{"compound": "CrSbS3", "space_group": "Pnma", "system": "(001) surface, 12.5 Å film", "method": "LDA", "net spin moment [Bohr magnetons per atom]": 0.60}